First-principles data

LiFe$_3$O$_4$ in #2
functional: r²SCAN+U
m$_e$*: 7.20 m_e

Zn$_3$MnCr$_8$Se$_{16}$ in #160
functional: r²SCAN
depth of the opposite-spin VBM below the overall VBM: 0.34 eV
energy of the other spin channel's band edge above the conduction band minimum: 0.03 eV

RbBe$_2$ScCl$_8$ in #148
functional: r²SCAN+rVV10
energy spacing of the two uppermost valence bands: 0.11 eV

Ti3SCl7 in P3
functional: HSE06
calculated band gap E$_g$: 2.42 eV